First-principles data

We ran HSE06 (relaxed in HSE06) on the fluorine-on-oxygen substitutional defect in InGaZnO4 (amorphous, 270 K/ps cooling) (at an O site originally bonded to Zn at 1.87 Å, Zn at 1.98 Å, In at 2.08 Å, In at 2.22 Å) (remark: a learned potential made the glass; not checked against measurements; one site in one model) and found that its reaction energy of filling the O vacancy (negative if favourable) (from ½F2, charge 0 when empty and +1 when filled, Fermi level at the conduction band minimum) is -4.15 eV and its reaction energy of filling the O vacancy (negative if favourable) (from ½F2, charge +2 when empty and +1 when filled, Fermi level at the conduction band minimum) is -4.91 eV.